HfPtSi (space group Pnma, #62)
functional: r²SCAN
bulk modulus: 206 GPa

La2MgNiO6 (space group R-3, #148)
functional: r2SCAN+U+rVV10
bulk modulus: 174 GPa

Y2CuAl3 (space group Cm, #8)
functional: r²SCAN
bulk modulus: 82 GPa

KBaGa (space group P-3m1, #164)
functional: GGA-PBEsol
bulk modulus: 10 GPa

Co5Al6 (space group Immm, #71)
functional: r²SCAN
bulk modulus: 152 GPa

Cs2LiAl3F12 (space group R-3m, #166)
functional: r²SCAN
bulk modulus: 58 GPa

double perovskite strontium copper tellurate
functional: r²SCAN
bulk modulus: 133 GPa

LaTe (space group P63/mmc)
functional: r2SCAN+rVV10
bulk modulus: 57 GPa
observed: LaTe (Fm-3m): bulk modulus 60.6 GPa